Calculated properties

| crystal | system | method | remark | result |
|---|---|---|---|---|
| In DB (neighbors: 2 As, 1 O) near the HfO$_{2}$/InAs(001) interface (In-terminated InAs) | 0.3 Å into the InAs from interface 1, the upper cation-terminated (001) face of InAs against HfO2, total charge 0, reaction: among the atoms of In• + HF, a step that breaks As-In and F-H and forms As-H | LC-ωPBE | one path at one site in one model; a more direct path may be much lower; the start was held apart, and is no minimum; the path dips below its start; not checked against measurements | E$_{a}$,fwd 0.34 eV |
| •Si≡C3 defect near the interface of SiO$_{2}$ on polar-face 4H-SiC in model 3 | 0.6 Å into the 4H-SiC from interface 1, the Si face, (0001), of 4H-SiC against SiO2, total charge 0, reaction: Si-H → bare Si + H on a nearby anion | DFT (r2SCAN) | one path at one site in one model; the same calculation in HSE06 missed its lab check | E$_{a}$,fwd 3.30 eV; E$_{TS}$ − E$_{FS}$ 0.03 eV; energy of the final state relative to the initial state 3.27 eV |
| near-interface Si dangling bond backed by three Si, HfSiO$_{4}$ on Si(001) | 0.6 Å into the Si from interface 1, the upper (001) face of Si against HfSiO4, total charge 0, reaction: among the atoms of Si• + HCl, a step that breaks Cl-H and forms Si-H | DFT (r2SCAN) | one path at one site in one model; a more direct path may be much lower; not checked against measurements | E$_{a}$,fwd 0.08 eV |
| In DB (neighbors: 2 P, 1 O) near the Al$_{2}$O$_{3}$/InP(001) interface (In-terminated InP) | 0.4 Å into the InP from interface 2, the lower cation-terminated (001) face of InP against Al2O3, total charge 0, reaction: In• + HCl → In-Cl + H | HISS | one path at one site in one model; the dangling bond's spin starts on another atom; the released atom ends up bonded, not free; may include a change elsewhere in the stack; not checked against measurements | E$_{a}$,fwd 0.26 eV; E$_{TS}$ − E$_{FS}$ 1.73 eV; energy of the final state relative to the initial state -1.47 eV |
| DB_As (back bonds to two Ga) near the interface between Al$_{2}$O$_{3}$ and (001)-oriented GaAs with As termination | 0.7 Å into the GaAs from interface 1, the upper As-terminated (001) face of GaAs against Al2O3, total charge -1, reaction: As-H + H in a bond of the channel → bare As + H2 | HISS | one path at one site in one model; the bonds that change differ from those named; the H2 is bound to the site; an end point may not be fully relaxed; more than one step, with one saddle converged; not checked against measurements | E$_{a}$,fwd 1.66 eV |
| O vacancy near the interface of amorphous SiO$_{2}$ on monolayer MoS$_{2}$ | 4.5 Å into the amorphous SiO2 from interface 1, total charge +1, reaction: Si-H-Si → Si-Si + H on a nearby anion | r²SCAN+rVV10 | one path at one site in one model; not checked against measurements | E$_{a}$,fwd 2.08 eV |
| near-interface Hf-O bond (regular, non-defective) in the HfO$_{2}$/Ge(001) stack | 1.8 Å into the amorphous HfO2 from interface 1, the upper (001) face of Ge against HfO2, total charge 0, reaction: among the atoms of Hf-O + H2O, a step that breaks Ge-Ge, O-Hf, O-Hf, Hf-O and O-H and forms Ge-O, Hf-O, Hf-O and O-H | r²SCAN+rVV10 | one path at one site in one model; a more direct path may be much lower; an end point may not be fully relaxed; the path dips below its start; not checked against measurements | E$_{a}$,fwd 1.56 eV |
| O dangling bond (backed by one Si) near the interface of SiO$_{2}$ on pseudomorphically strained Si$_{0.5}$Ge$_{0.5}$(001) lattice-matched to Si | 5.3 Å into the amorphous SiO2 from interface 1, total charge 0, reaction: O-H + H′2 → O-H′ + HH′ | r²SCAN+rVV10 | one path at one site in one model; the reactants have a lower arrangement; the same calculation in HSE06 missed its lab check | E$_{a}$,fwd 2.74 eV |
| an N dangling bond (backed by two Si and one Ga) near the interface of Si3N4 on the polar faces of Al0.25Ga0.75N | 1.4 Å into the amorphous Si3N4 from interface 1, the metal face, (0001), of Al0.25Ga0.75N against Si3N4, total charge 0, reaction: N-H + H′2 → N-H′ + HH′ | r²SCAN+rVV10 | one path at one site in one model; more than one step, with one saddle converged; not checked against measurements | E$_{a}$,fwd 1.64 eV; E$_{TS}$ − E$_{FS}$ 1.64 eV |
| a Ga dangling bond (backed by three N) near the interface of HfO2 on GaN(0001) | 0.7 Å into the GaN from interface 1, the Ga face, (0001), of GaN against HfO2, total charge 0, reaction: Ga-H → bare Ga + H on a nearby anion | hybrid DFT (HSE06) | one path at one site in one model; not checked against measurements | E$_{a}$,fwd 2.19 eV |
| a Si dangling bond (backed by three Si) near the interface of HfO2 on Si(001) | 0.7 Å into the Si from interface 2, the lower (001) face of Si against HfO2, total charge 0, reaction: Si• + HF → Si-F + H | RPBE | one path at one site in one model; the released atom ends up bonded, not free; more than one step, with one saddle converged; the reactants have a lower arrangement; a carrier stays in the bands, so the reacting atoms have another charge; not checked against measurements | E$_{a}$,fwd 0.14 eV |
| V_O near the a-SiO$_{2}$/β-Ga$_{2}$O$_{3}$(-201) interface | 0.4 Å into the amorphous SiO2 from interface 1, total charge +2, reaction: H in the O vacancy + H on a nearby anion → the vacancy + H2 | DFT (r2SCAN) | one path at one site in one model; an end point may not be fully relaxed; the climb out of an intermediate well exceeds this barrier; more than one step, with one saddle converged; the reactants have a lower arrangement; not checked against measurements | E$_{a}$,fwd 0.54 eV |
| a Si dangling bond (backed by three O) near the interface of SiO2 on Si0.75Ge0.25(110) strained to Si | 4.3 Å into the amorphous SiO2 from interface 2, total charge 0, reaction: Si• + HCl → Si-Cl + H | HISS | one path at one site in one model; an end point may not be fully relaxed; a higher saddle may be missing; not checked against measurements | E$_{a}$,fwd 0.93 eV; E$_{TS}$ − E$_{FS}$ 1.87 eV |
| a regular Si-N bond near the interface of nitrided SiO2 on Si(001) | 1.5 Å into the amorphous SiO2 from interface 1, total charge 0, reaction: Si-N + HCl → Si-Cl + H-N | hybrid DFT (HSE06) | one path at one site in one model; may include a change elsewhere in the stack; not checked against measurements | E$_{a}$,fwd 2.82 eV; E$_{TS}$ − E$_{FS}$ 2.36 eV; energy of the final state relative to the initial state 0.47 eV |
| near-interface Ge dangling bond with two Si and one Ge back-bonds at SiO$_{2}$ on strain-relaxed Si$_{0.25}$Ge$_{0.75}$(001) | 0.9 Å into the Si0.25Ge0.75 from interface 1, total charge 0, reaction: Ge-H + H′2 → Ge-H′ + HH′ | RPBE | one path at one site in one model; the same calculation in HSE06 missed its lab check | E$_{a}$,fwd 2.95 eV |
| regular bond between Si and O near the interface of monoclinic HfO$_{2}$(001) on non-crystalline SiO$_{2}$ | 0.6 Å into the amorphous SiO2 from interface 2, total charge 0, reaction: Si-O + H2 → Si-H + H-O | DFT (r2SCAN) | one path at one site in one model; the bonds that change differ from those named; not checked against measurements | E$_{a}$,fwd 3.03 eV; E$_{TS}$ − E$_{FS}$ 0.88 eV; energy of the final state relative to the initial state 2.15 eV |
| As dangling bond (back-bonds to one As, one Ga and one In) near Al$_{2}$O$_{3}$ on In$_{0.5}$Ga$_{0.5}$As(001) with an As-terminated surface | 1.4 Å into the In0.5Ga0.5As from interface 2, the lower As-terminated (001) face of In0.5Ga0.5As against Al2O3, total charge 0, reaction: among the atoms of As-H + HCl, a step that breaks As-H, As-H and Ga-As and forms As-As and H-H | r²SCAN+rVV10 | one path at one site in one model; a more direct path may be much lower; not checked against measurements | E$_{a}$,fwd 1.71 eV; E$_{TS}$ − E$_{FS}$ 0.74 eV |
| near-interface Ge dangling bond backed by three Ge, GeO$_{2}$ on Ge(111) | 0.9 Å into the Ge from interface 2, total charge 0, reaction: Ge• + H2 → Ge-H + H | LC-ωPBE | one path at one site in one model; the released atom ends up bonded, not free; not checked against measurements | E$_{a}$,fwd 1.27 eV; E$_{TS}$ − E$_{FS}$ 0.80 eV; energy of the final state relative to the initial state 0.47 eV |
| regular oxygen atom near the interface of Si$_{4}$O$_{5}$N$_{2}$ on silicon(001) | 0.6 Å into the Si from interface 2, total charge +1, reaction: H in a bond of the channel → H on the interface's O | DFT (r2SCAN) | one path at one site in one model; an end point may not be fully relaxed; the reactants have a lower arrangement; not checked against measurements | E$_{a}$,fwd 1.59 eV; energy of the final state relative to the initial state 0.19 eV |
| germanium dangling bond with two Ge neighbors and one O neighbor, near the interface between Ge(001) and Al$_{2}$O$_{3}$ | 0.3 Å into the Ge from interface 2, the lower (001) face of Ge against Al2O3, total charge 0, reaction: Ge-H + HF → Ge-F + H2 | HISS | one path at one site in one model; the reactants have a lower arrangement; not checked against measurements | E$_{a}$,fwd 1.53 eV |
| N dangling bond (backed by two Ga and one Al) near the interface of SiO$_{2}$ on the polar faces of Al$_{0.25}$Ga$_{0.75}$N | 0.8 Å into the Al0.25Ga0.75N from interface 2, the N face, (000-1), of Al0.25Ga0.75N against SiO2, total charge 0, reaction: N• + H2 → N-H + H | DFT (r2SCAN) | one path at one site in one model; the start is hardly a minimum; the top is that of the reactants' approach, before the bond breaks; the reactants have a lower arrangement; not checked against measurements | E$_{a}$,fwd 0.01 eV |
| oxygen vacancy near the interface of (0001)-oriented Al$_{0.25}$Ga$_{0.75}$N with Al$_{2}$O$_{3}$ | 1.7 Å into the amorphous Al2O3 from interface 2, the N face, (000-1), of Al0.25Ga0.75N against Al2O3, total charge +1, reaction: H in the O vacancy → the vacancy + H on a nearby anion | DFT (r2SCAN) | one path at one site in one model; a higher saddle may be missing; not checked against measurements | E$_{a}$,fwd 3.36 eV |
| N dangling bond (backed by three Ga) near the interface of Al$_{2}$O$_{3}$ on GaN(0001) | 1.0 Å into the GaN from interface 2, the N face, (000-1), of GaN against Al2O3, total charge 0, reaction: N-H + H′2 → N-H′ + HH′ | RPBE | one path at one site in one model; not checked against measurements | E$_{a}$,fwd 2.93 eV; E$_{TS}$ − E$_{FS}$ 2.93 eV; energy of the final state relative to the initial state 0.00 eV |
| threefold-coordinated Ga atom with one dangling bond and three N neighbours, near the interface between SiO$_{2}$ and the polar faces of GaN | 0.7 Å into the GaN from interface 1, the Ga face, (0001), of GaN against SiO2, total charge 0, reaction: among the atoms of Ga• + H2S, a step that breaks Ga-O, Ga-O and S-H and forms Ga-H and Ga-S | RPBE | one path at one site in one model; a more direct path may be much lower; the top is that of the reactants' approach, before the bond breaks; not checked against measurements | E$_{a}$,fwd 0.55 eV; E$_{TS}$ − E$_{FS}$ 1.58 eV |
| O vacancy near the interface of amorphous HfO$_{2}$ on monolayer WSe$_{2}$ | 1.5 Å into the amorphous HfO2 from interface 2, total charge +1, reaction: H in the O vacancy → the vacancy + H on a nearby anion | r²SCAN+rVV10 | one path at one site in one model; may include a change elsewhere in the stack; not checked against measurements | E$_{a}$,fwd 2.25 eV; E$_{TS}$ − E$_{FS}$ 0.49 eV; energy of the final state relative to the initial state 1.76 eV |
| O vacancy near the interface of orthorhombic HfO$_{2}$(100) on amorphous Al$_{2}$O$_{3}$ | 0.7 Å into the amorphous Al2O3 from interface 1, total charge +1, reaction: H in the O vacancy → the vacancy + H on a nearby anion | HISS | one path at one site in one model; an end point may not be fully relaxed; not checked against measurements | E$_{a}$,fwd 3.79 eV |
| regular Si-O bonding site near the all-amorphous interface of Hf$_{0.5}$Zr$_{0.5}$O$_{2}$ on SiO$_{2}$ | 1.5 Å into the amorphous SiO2 from interface 1, total charge 0, reaction: Si-O + H2 → Si-H + H-O | r²SCAN+rVV10 | one path at one site in one model; not checked against measurements | E$_{a}$,fwd 0.75 eV; E$_{TS}$ − E$_{FS}$ 0.83 eV; energy of the final state relative to the initial state -0.08 eV |
| Si3≡C• dangling bond near the Al$_{2}$O$_{3}$/4H-SiC(0001) interface | 0.9 Å into the 4H-SiC from interface 2, the C face, (000-1), of 4H-SiC against Al2O3, total charge 0, reaction: C-H + H′2 → C-H′ + HH′ | DFT (r2SCAN) | one path at one site in one model; the same calculation in HSE06 missed its lab check | E$_{a}$,fwd 1.51 eV; E$_{TS}$ − E$_{FS}$ 1.51 eV; energy of the final state relative to the initial state -0.01 eV |
| a Si dangling bond (backed by two Si and one Ge) near the interface of HfO2/SiO2 on Si0.75Ge0.25(001) strained to Si | 0.4 Å into the Si0.75Ge0.25 from interface 1, the upper (001) face of Si0.75Ge0.25 against SiO2, total charge -1, reaction: Si-H + H in a bond of the channel → bare Si + H2 | DFT (r2SCAN) | one path at one site in one model; the bonds that change differ from those named; the same calculation in HSE06 missed its lab check | E$_{a}$,fwd 0.97 eV; E$_{TS}$ − E$_{FS}$ 1.28 eV; energy of the final state relative to the initial state -0.31 eV |
| regular nitrogen atom near the interface of Si$_{3}$N$_{4}$ on silicon(001) | 2.3 Å into the amorphous Si3N4 from interface 2, total charge +1, reaction: H in a bond of the channel → H on the interface's N | HISS | one path at one site in one model; not checked against measurements | E$_{a}$,fwd 2.54 eV; E$_{TS}$ − E$_{FS}$ 2.24 eV; energy of the final state relative to the initial state 0.30 eV |